DFT results

r2SCAN (VASP) predicts that Be on Cd's site at the I2 stacking fault on (0001) in CdSe (P63mc) (charge 0) has a relaxation volume (far from the fault) of -29.4 Å³.

r2SCAN+rVV10 predicts that the reaction Si-O + H2 → Si-H + H-O of one molecule with one Si-O bond in HfSiO4 with an amorphous structure (one site picked for a low-lying product, d(Si–O) = 1.6 Å, ∠Si–O–Si = 130°, attacked Si bound to 4 O, leaving O to 2 Si) (remark: not checked against measurements; a learned potential made the glass; the search is unsure in glasses with a metal) has an energy of the molecule beside the bond before it reacts (relative to the free gas and the empty glass) of -0.06 eV.

r2SCAN molecular dynamics predicts that one impact of a neutral 25 eV Ar atom on a-SiO2 surface at a free OH coverage of 1.4 per nm² (incident along the normal, on a line that passes 1.52 Å from O 3.6 Å below the top and 1.12 Å from O 6.3 Å below the top, slab at 0 K, depths below the host's highest atom, negative above it) (remark: one trajectory, not a mean; a learned potential made the glass) has a distance from the projectile to its nearest atom (at 37.5 fs) of 1.91 Å, a distance from the projectile to its nearest atom (at 44.3 fs) of 2.21 Å, a distance from the projectile to its nearest atom (at 67.5 fs) of 1.66 Å, a distance from the projectile to its nearest atom (at 129 fs) of 2.33 Å, a distance from the projectile to its nearest atom (at 250.5 fs) of 3.18 Å and a distance from the projectile to its nearest atom (at 372 fs) of 3.01 Å.

HSE predicts that In on Hf's site near the interface of amorphous HfO2 on amorphous InGaZn4O7 (1.1 Å into the amorphous HfO2 from interface 1, at a site bonded to 7 O, Fermi level at the VBM of amorphous InGaZn4O7, against tetragonal In and hcp Hf) (remark: one site in one model; a hybrid's energy for a metal is a doubtful reference; not checked against measurements) has a formation energy (charge 0) of 8.29 eV and a formation energy (charge -1) of 8.81 eV.

ωB97M-V//r2SCAN+rVV10 predicts that the reaction RuCpEt(CO)2 → Ru(C5H5)Et(CO)* + CO (RuCpEt(CO)2 = dicarbonyl(cyclopentadienyl)(ethyl)ruthenium) on AlN(0001) with 3/4 ML NH2 and 1/4 ML NH3 on the top-layer Al atoms (surface cell area 1.00 nm²) (remark: not checked against measurements; the polar slab has an unscreened field) has a reaction energy (from the separated reactants to the adsorbed products) of 0.62 eV, a reaction energy (from the separated reactants to the separated products) of 0.82 eV and a desorption energy of the gaseous product of 0.20 eV.

r²SCAN gives an O atom (bonded to 1 In, 1 Ga and 1 Zn at 1.84 to 2.05 Å) (the lower in coupling of 2 such) in low-density a-InGaZnO4 model with ρ = 4.75 g·cm⁻³ (undefected host, quenched structure no. 5) (remark: such values missed their lab check; a learned potential made the glass) a quadrupole coupling C_Q of ¹⁷O of 4.47 MHz and a field-gradient asymmetry η of 0.40.

LAK on r2SCAN geometries predicts that an O atom (of a hydroxyl; neighbours Zn at 2.03 Å (which has 4 O), Zn at 2.05 Å (4 O), Zn at 2.17 Å (3 O); H at 0.966 Å; 0.97 Å from the defect) at an O vacancy holding two H (charge +2; as one H on metal and a hydroxyl; the missing O was bonded to 1 In, 2 Ga and 1 Zn; nearest metals Zn at 1.8 Å, In at 2.0 Å, Ga at 2.4 Å, Ga at 2.8 Å and Ga at 3.2 Å) in In-Ga-Zn oxide (amorphous, 1:2:1 metal atomic ratio) (remark: such values missed their lab check; a learned potential made the glass; includes a lasting rearrangement of the glass) has a quadrupole coupling C_Q of ¹⁷O of -7.13 MHz and a field-gradient asymmetry η of 0.23.

PBE0-D3(BJ)/SMD//B3LYP-D4 gives the aqueous cleavage of the Si-O bond of Si(OH)2F-OSiH3 (a cluster model of SiO2) by OH⁻ (3 further explicit waters, etchant at 1 mol/L, an alternative to the lowest path found, associative path) (remark: this method missed its lab check) a Gibbs energy barrier at 25 °C (largest rise from the reactants or any minimum reached first) of 66.8 kJ/mol.

r²SCAN gives a defect pair of substitutional Ti on the Si site and a native C interstitial in 4H-carborundum (4H polytype, charge state +2, point group Cs) a bond length C-C (at the defect) of 1.273 Å and a net spin moment of 0 μB.

r²SCAN gives an In atom (bonded to 6 O; to 5 O without the defect; 2.81 Å from the defect) at an O vacancy (charge +2; the missing O was bonded to 3 In and 1 Ga; nearest metals Ga at 2.1 Å, In at 2.3 Å, In at 2.4 Å, In at 2.8 Å and Zn at 2.9 Å) in In-Ga-Zn oxide (amorphous, 3:2:1 metal atomic ratio) (remark: such values missed their lab check, which had only other elements; a learned potential made the glass; includes a lasting rearrangement of the glass) a quadrupole coupling C_Q of ¹¹⁵In of 163 MHz and a field-gradient asymmetry η of 0.25.

r2SCAN+rVV10//rev-vdW-DF2 gives the surface reaction Ir(CO)2_ads → Ir(CO)_ads + CO_ads over Ir(211) (remark: the same calculation in rev-vdW-DF2 missed its lab check) an activation barrier from the adsorbed reactant of 0.05 eV.

r2SCAN+rVV10//rev-vdW-DF2 gives the reaction Cu(acac)2* → Cu(CH3C(O)CHC(CH2)O)(acac)* + H* on Al-terminated θ-CuAl2(001) precovered with 15.9 Al per nm² (1.83 nm² cell, acac: acetylacetonate) (remark: the same calculation in rev-vdW-DF2 missed its lab check on clean surfaces' barriers; the clean surface was searched harder than the layer) an energy of the transition state less that on the clean surface, both relative to the gas of 0.26 eV.

rev-vdW-DF2 gives Sn at the coherent Cu(111)/bilayer h-BN interface (1 solute per 0.66 nm², 1:1 surface unit cell match, twist angle 0°, BN strain 0.7% and 0.7%) (remark: the same calculation in r2SCAN missed its lab check; an idealized interface, with no sites tried inside the BN) a Rice-Wang change in the work of separation per solute atom (negative if embrittling) (solute on the Cu fracture surface) of -0.33 eV.

optB88-vdW on rev-vdW-DF2 geometries predicts that an ordered monolayer of the thiol C2H6S (R-SH → RS* + H*, R = ethyl, H* on a surface anion) on bare monoclinic WO3(001) (1.84 molecules per nm², 1 per cell) (remark: this kind of calculation missed its lab check; such changes were mostly too negative; protons moved, so the layer isn't quite the equation's product) has a change in work function on coating (the step in the vacuum level, with no band bending) of -1.32 eV.

HSE06 (partly with r2SCAN force constants) + T-matrix and Boltzmann transport predicts that substitutional Co on the In site in c-indium sesquioxide (1 × 10²⁰ cm⁻³ neutral defects on S6 indium sites) (remark: the same calculation in r2SCAN missed its lab check) has a lattice thermal conductivity at 200 K of 20.4 W/(m K), a lattice thermal conductivity at 400 K of 8.95 W/(m K) and a lattice thermal conductivity at 600 K of 6.05 W/(m K).

rev-vdW-DF2 gives clean NiAl(110) with adsorbed HCOOH (not dissociated, surface concentration 1.08E14 cm-2) a shortest bond from adsorbate O to surface Al of 1.82 Å.